{"formula": "Ga2S2Se", "sg": "Cc", "case": "-3% biaxial strain in the (001) plane", "xc": "DFT-r2SCAN", "softest optical mode frequency at q = 0 (negative if unstable) [cm⁻¹]": 65.15}